Computed values

r²SCAN+rVV10 gives RbTlCu2Se2 (Cmcm) a mean Bader atomic volume of rubidium of 27.3 Å3, a mean Bader atomic volume of thallium of 30.4 Å3, a mean Bader atomic volume of copper of 17.8 Å3 and a mean Bader atomic volume of selenium of 34.2 Å3. r²SCAN predicts that Ti$_3$MoMn$_4$ (P4/mmm, No. 123) has a mean Bader atomic volume of titanium of 10.0 Å3, a mean Bader atomic volume of molybdenum of 15.0 Å3 and a mean Bader atomic volume of manganese of 15.3 Å3.